First-principles data

Crystal	Space group	System	Theory	Remark	Electron effective mass m* [mₑ]
SbBO₃	P1̄, No. 2	2D slab, 4 ML	DFT (LDA)	-	1.55
Sr₄SbTe₂Cl	I4/mmm, No. 139	-	DFT (r2SCAN)	doubtful	0.38